[transition-state theory on RPBE//r2SCAN+rVV10] a-SiO2 with 4.1 OH/nm², reaction O-H* + O-VOCl2* → (O)2VOCl* + HCl (later ligand exchange; following O-H* + VOCl3 → O-VOCl2* + HCl; the grafted V is bonded to one O of the surface), 1.45 nm² cell (remark: r2SCAN+rVV10 missed its lab check on barriers; one patch of a glass that a learned potential made): log10 of the rate constant of crossing the barrier in s⁻¹ (from the start of the path, 100 °C) = 1.2, log10 of the rate constant of crossing the barrier in s⁻¹ (from the start of the path, 200 °C) = 3.3, log10 of the rate constant of crossing the barrier in s⁻¹ (from the start of the path, 300 °C) = 4.7, log10 of the rate constant of crossing the barrier in s⁻¹ (from the start of the path, 400 °C) = 5.7
[transition-state theory on r2SCAN+rVV10] fluorine-passivated Si(100)-2×1 surface with one fluorine atom on each dimer atom, etch step (*Si)2(*SiF)SiF → the surface without it + SiF2(g) (SiF2 leaving, with its neighbour's F; biaxially strained by +2%), 1.23 nm² cell (remark: this method missed its lab check on barriers; for the first to leave a perfect terrace; the products lie above the transition state): log10 of the rate constant of crossing the barrier in s⁻¹ (25 °C) = -64.4, log10 of the rate constant of crossing the barrier in s⁻¹ (250 °C) = -29.9, log10 of the rate constant of crossing the barrier in s⁻¹ (600 °C) = -11.5